Simulation summary

With HSE06+D3(BJ), we obtain for an S vacancy near the interface of amorphous SiO2 on monolayer MoS2 (1.5 Å into the monolayer MoS2 from interface 1, at a site bonded to 3 Mo) (remark: one site in one model; a broken-symmetry spin state; this method missed its lab check) an isotropic Mo-95 hyperfine coupling of the atom with the most spin (charge state -1) of 39.8 MHz.